r²SCAN run on polar Pca2₁ phase of HfO2 with 6.25 cat.% Sc and 3.12 cat.% Mo, stress-free boundary conditions, one quasirandom Hf29Sc2MoO64 simulation cell, whole-cell polarization switching that swaps polar and spacer layers (remark: not checked against measurements) finished: reaction energy of polarization switching, E_final − E_initial, without dopant rearrangement = 2.2 meV per formula unit, spontaneous polarisation along c, taken as half the switched charge = 51.6 μC/cm2
r²SCAN run on diffusion of the interstitial B along the coincidence interface of tetragonal MoSi2(110) with N-terminated TiN(111), 4:9 lattice match, 0.1° rotation, strains of 0.9% and 0.6% in TiN (remark: this method missed its lab check; an idealized interface; some host atoms leave their sites in the lowest form) finished: point-defect segregation energy from bulk MoSi2 (negative if exothermic) = -2.60 eV